crystal	case	method	remark	result
Ni adatom on Ni/Si-terminated fluorite NiSi2(110)	unreconstructed surface	r²SCAN + transition-state theory with r²SCAN vibrations	this method missed its lab check on pure metals' adatoms; which defect holds an off-stoichiometry is unsure; a lower path may exist; this ideal face wouldn't be stable in equilibrium	log10 surface mass diffusivity δD [cm³/s], stoichiometric crystal, across [-110], 100 °C -47.9; log10 surface mass diffusivity δD [cm³/s], stoichiometric crystal, across [-110], 300 °C -33.6; log10 surface mass diffusivity δD [cm³/s], stoichiometric crystal, across [-110], 400 °C -29.7
vacant O site near the interface of amorphous Al2O3 on bixbyite-phase In2O3(001)	0.1 Å into the amorphous Al2O3 from interface 1, total charge +1, reaction: H in the O vacancy → the vacancy + H on a nearby anion	HISS	one path at one site in one model; not checked against measurements	E_a (forward) 1.15 eV; E_a,rev 1.41 eV; energy difference between final and initial states, E_f − E_i -0.27 eV